DFT results

An O atom (neighbours Ga at 1.85 Å (which has 4 O), Ga at 1.86 Å (4 O), In at 2.13 Å (4 O); 2.95 Å from the defect) at an O vacancy (charge 0; the missing O was bonded to 3 In and 1 Ga; nearest metals In at 1.5 Å, In at 2.1 Å, Ga at 2.5 Å, In at 2.8 Å and Ga at 3.5 Å) in InGaZnO4 (amorphous) was studied in r2SCAN ΔSCF (remark: not checked against measurements; a learned potential made the glass), where its ΔBE(O 1s) relative to the O mean in the defect-free film equals 0.36 eV.